The reaction [C2H5S]* + Hf(NMe2)4 → NMe2* + [C2H5S]Hf(NMe2)3 (Hf(NMe2)4 = tetrakis(dimethylamido)hafnium) at a full inhibitor layer of diethyl disulfide (bound by Et2S2 → 2 C2H5S*; 2.7 per nm²), less one molecule per cell, on W(110) (clean surface) (10 Pa gas pressure, 1.48 nm² cell) was studied in transition-state theory on optB88-vdW//r2SCAN+rVV10 (remark: not checked against measurements; an unconfirmed saddle; with estimated vibrations), where its log10(r_net / s⁻¹) per site at 150 °C, competing reactions neglected equals -7.8, its log10(r_net / s⁻¹) per site at 250 °C, competing reactions neglected equals -5.8 and its log10(r_net / s⁻¹) per site at 350 °C, competing reactions neglected equals -5.0.

Within transition-state theory on optB88-vdW//r2SCAN+rVV10, the reaction Ru(tmm)(CO)3 → Ru(tmm)(CO)2* + CO* (Ru(tmm)(CO)3 = tricarbonyl(trimethylenemethane)ruthenium) at a full inhibitor layer of 1,3-dimethylimidazol-2-ylidene (bound by IMe → C5H7N2* + ½ H2; 3.4 per nm²), less one molecule per cell, on bare TiN(100) slab (10 Pa gas pressure, 1.78 nm² cell) (remark: not checked against measurements; a higher saddle may lie on the way; an unconfirmed saddle; its electronic state is in doubt; the product can fall back, so it assumes a further step that takes 1 s; with estimated vibrations) is found to have a log10(r_net / s⁻¹) per site at 150 °C, competing reactions neglected of -10.0, a log10(r_net / s⁻¹) per site at 250 °C, competing reactions neglected of -10.6 and a log10(r_net / s⁻¹) per site at 350 °C, competing reactions neglected of -11.1.

The reaction O-H* + MoO2Cl2 → O-MoOCl2(OH)* on (0001) facet of hexagonal La2O3 bearing 10.0 hydroxyl (OH) groups per square nanometer (10 Pa gas pressure, 1.20 nm² cell) was studied in transition-state theory on HSE06-D3(BJ)//r2SCAN+rVV10 (remark: r2SCAN+rVV10 missed its lab check on sticking probabilities; a higher saddle may lie on the way; includes a surface proton's move; other bonds change too; the product can fall back, so it assumes a further step that takes 1 s; the saddle may be that of another motion; the slab has a lower form; the surface has many forms, and lower ones may exist; with estimated vibrations), where its log10(r_net / s⁻¹) per site at 150 °C, competing reactions neglected equals -9.3, its log10(r_net / s⁻¹) per site at 250 °C, competing reactions neglected equals -7.4, its log10(r_net / s⁻¹) per site at 350 °C, competing reactions neglected equals -6.2 and its log10(r_net / s⁻¹) per site at 450 °C, competing reactions neglected equals -5.3.

The reaction O-H* + Hf(MeCp)2Me(OMe) → O-Hf(MeCp)2(OMe)* + CH4 (Hf(MeCp)2Me(OMe) = methoxo(methyl)bis(methylcyclopentadienyl)hafnium) at a full inhibitor layer of ethanol (bound by EtOH + OH* → C2H5O* + H2O; 5.9 per nm²), less one molecule per cell, on amorphous HfO2 with 6.7 OH per nm² (1.19 nm² cell, gas at 10 Pa) was studied in transition-state theory on rev-vdW-DF2//r2SCAN+rVV10 (remark: not checked against measurements; a spectator ligand has slipped on or left its metal; one patch of a glass that a learned potential made; with estimated vibrations), where its log10(r_net / s⁻¹) per site at 150 °C, competing reactions neglected equals -25.9, its log10(r_net / s⁻¹) per site at 250 °C, competing reactions neglected equals -21.9 and its log10(r_net / s⁻¹) per site at 350 °C, competing reactions neglected equals -19.2.

The reaction O-H* + Al(iBu)3 → O-Al(iBu)2* + isobutane (Al(iBu)3 = triisobutylaluminium) at a full inhibitor layer of (dimethylamino)trimethylsilane (bound by SiMe3(NMe2) + H* → SiC3H9* + C2H7N; 2.8 per nm²), less one molecule per cell, on amorphous SiO2 with 4.1 OH per nm² (1.45 nm² cell, gas at 10 Pa) was studied in transition-state theory on optB88-vdW//r2SCAN+rVV10 (remark: not checked against measurements; one patch of a glass that a learned potential made; the slab has a lower form; with estimated vibrations), where its log10(r_net / s⁻¹) per site at 150 °C, competing reactions neglected equals 3.6, its log10(r_net / s⁻¹) per site at 250 °C, competing reactions neglected equals 2.2 and its log10(r_net / s⁻¹) per site at 350 °C, competing reactions neglected equals 1.3.

The reaction C8H17S* + H2O → OctSH + OH* at a full inhibitor layer of 1-octanethiol (bound by OctSH → C8H17S* + ½ H2; 5.7 per nm²) on Ru(0001) (clean surface) (10 Pa gas pressure, 1.57 nm² cell) was studied in transition-state theory on rev-vdW-DF2//r2SCAN+rVV10 (remark: r2SCAN+rVV10 missed its lab check on layers' densities and losses; the loss may only thin the layer), where its log10(r_net / s⁻¹) per site at 150 °C, competing reactions neglected equals -21.3, its log10(r_net / s⁻¹) per site at 250 °C, competing reactions neglected equals -15.6, its log10(r_net / s⁻¹) per site at 350 °C, competing reactions neglected equals -12.2 and its log10(r_net / s⁻¹) per site at 450 °C, competing reactions neglected equals -10.2.

The reaction Mo(cht)(CO)2* + H2 → MoH(CO)2(cht·H)* (and then MoC9H10O2 leaves to the gas) on AlN(0001), with NH2 on three in four of the top Al atoms and NH3 on the rest, carrying the product of Mo(cht)(CO)3 → Mo(cht)(CO)2* + CO (10 Pa gas pressure, 1.00 nm² cell) was studied in transition-state theory on r2SCAN+rVV10 (remark: not checked against measurements; an upper limit; the polar slab has an unscreened field), where its log10(r_net / s⁻¹) per site at 150 °C, competing reactions neglected equals -14.3, its log10(r_net / s⁻¹) per site at 250 °C, competing reactions neglected equals -10.9, its log10(r_net / s⁻¹) per site at 350 °C, competing reactions neglected equals -8.5 and its log10(r_net / s⁻¹) per site at 450 °C, competing reactions neglected equals -6.8.

Within transition-state theory on rev-vdW-DF2//r2SCAN+rVV10, the reaction SiMe2Cl2 → SiC2H6Cl* + Cl* (SiMe2Cl2 = dichlorodimethylsilane) on Cu(111) (clean surface) (10 Pa gas pressure, 0.88 nm² cell) (remark: this method missed its lab check on sticking probabilities; the product can fall back, so it assumes a further step that takes 1 s) is found to have a log10(r_net / s⁻¹) per site at 150 °C, competing reactions neglected of -6.3, a log10(r_net / s⁻¹) per site at 250 °C, competing reactions neglected of -5.9, a log10(r_net / s⁻¹) per site at 350 °C, competing reactions neglected of -6.8 and a log10(r_net / s⁻¹) per site at 450 °C, competing reactions neglected of -7.5.

The reaction Ru(dmbd)(CO)2* + H2 → Ru(dmbd)(CO)2(H2) (which leaves the surface) on hydroxylated monoclinic ZrO2(-111), with 4.5 bridging OH per nm², carrying the product of Ru(dmbd)(CO)3 → Ru(dmbd)(CO)2* + CO (10 Pa gas pressure, 1.33 nm² cell) was studied in transition-state theory on r2SCAN+rVV10 (remark: not checked against measurements), where its log10(r_net / s⁻¹) per site at 150 °C, competing reactions neglected equals -3.2, its log10(r_net / s⁻¹) per site at 250 °C, competing reactions neglected equals -1.7, its log10(r_net / s⁻¹) per site at 350 °C, competing reactions neglected equals -0.6 and its log10(r_net / s⁻¹) per site at 450 °C, competing reactions neglected equals 0.1.

Within transition-state theory on optB88-vdW//r2SCAN+rVV10, the reaction Si-H* + Hf(OiPr)4 → Si-Hf(OiPr)3* + iPrOH (Hf(OiPr)4 = tetraisopropoxohafnium) on H-terminated Si(100)-(2×1), one H per surface dimer atom (10 Pa gas pressure, 2.36 nm² cell) (remark: r2SCAN+rVV10 missed its lab check on sticking probabilities; with estimated vibrations) is found to have a log10(r_net / s⁻¹) per site at 150 °C, competing reactions neglected of -6.2, a log10(r_net / s⁻¹) per site at 250 °C, competing reactions neglected of -5.4, a log10(r_net / s⁻¹) per site at 350 °C, competing reactions neglected of -4.9 and a log10(r_net / s⁻¹) per site at 450 °C, competing reactions neglected of -4.6.

Within transition-state theory on HSE06-D3(BJ)//r2SCAN+rVV10, the reaction O-H* + MoCl5 → O-MoCl4* + HCl at a full inhibitor layer of bis(dimethylamino)dimethylsilane (bound by SiMe2(NMe2)2 + H* → SiC4H12N* + C2H7N; 2.0 per nm²) on β-Si3N4(0001) with 6.0 × 10¹⁴ cm⁻² OH and 6.0 × 10¹⁴ cm⁻² NH (10 Pa gas pressure, 1.50 nm² cell) (remark: not checked against measurements; the slab has a lower form; with estimated vibrations) is found to have a log10(r_net / s⁻¹) per site at 250 °C, competing reactions neglected of -15.6, a log10(r_net / s⁻¹) per site at 400 °C, competing reactions neglected of -12.2 and a log10(r_net / s⁻¹) per site at 550 °C, competing reactions neglected of -10.1.

The reaction Hf(MeCp)2Me2 → Hf(MeCp)2Me* + Me* (Hf(MeCp)2Me2 = dimethylbis(methylcyclopentadienyl)hafnium) on model Ru native oxide: disordered RuO2 overlayer on Ru(0001), 3.8 OH per nm² (10 Pa gas pressure, 1.57 nm² cell) was studied in transition-state theory on optB88-vdW//r2SCAN+rVV10 (remark: r2SCAN+rVV10 missed its lab check on sticking probabilities; its electronic state is in doubt; no saddle was found; one patch of a glass that a learned potential made; the product can fall back, so it assumes a further step that takes 1 s), where its log10(r_net / s⁻¹) per site at 150 °C, competing reactions neglected equals 4.1, its log10(r_net / s⁻¹) per site at 250 °C, competing reactions neglected equals 4.1, its log10(r_net / s⁻¹) per site at 350 °C, competing reactions neglected equals 4.0 and its log10(r_net / s⁻¹) per site at 450 °C, competing reactions neglected equals 2.1.